Computed values

Within r2SCAN on HSE06 geometries, the Ga–B complex (Ga(Si)–B(C)) in 4H-carborundum (P6_3mc) (4H polytype, charge -1, spin 1/2, on the hexagonal site of Si and the quasi-cubic site of C, about Cs symmetry, nucleus: Si with 3 C at 1.89 to 1.90 Å and 1 B at 1.91 Å, 1.91 Å from the atom with the most spin, mean of 2 alike) is found to have a N↑ − N↓ in the atom's Voronoi cell of 0.015 electrons.

Within HSE06, the In–Au complex (In(Si)–Au(Si)) in Si (elemental silicon) (charge +1, spin 1/2, about Cs symmetry, nucleus: Au with 3 Si at 2.40 to 2.43 Å and 1 In at 2.73 Å, part of the defect, 2.4 Å from the atom with the most spin) is found to have a N↑ − N↓ in the atom's Voronoi cell of 0.140 electrons, a N_s↑ − N_s↓ in the atom's PAW sphere of -0.003 electrons, a net p-electron spin within the atom's projector augmented-wave sphere of 0.079 electrons and a d contribution to the site's PAW-sphere spin magnetisation of 0.019 electrons.